Compound, Space group, experiment, Theory, Static permittivity
CuNb2O6, P-1, "CuNb2O6 (phase not stated): static permittivity = 17.1 (ceramic, microwave frequency)", r2SCAN and HSE06, 15.1
FeCrV2O8, "C2/m, No. 12", -, r2SCAN+U and HSE06, 12.3
MgBe2As2, "P-3m1, No. 164", -, r2SCAN meta-GGA, 17.9
TlNb2PS10, "Pc, No. 7", -, r2SCAN and r2SCAN+rVV10, 10.7